DFT results

Formula & Symmetry & System & Theory & Mean density of states in a window of roughly ±0.4 eV centred on E$_F$ [states/eV per atom] \\
\hline
nickel copper oxide Ni$_3$CuO & Pm$\bar{3}$m, No. 221 & - & r2SCAN+rVV10 & 0.994 \\
Bi1 In2 Sb3 Te9 & P1, No. 1 & neutral missing Te atom (V$_{\mathrm{Te}}$) (site 7 of 9), simulation box of 30 atoms & DFT (LDA) & 0.333 \\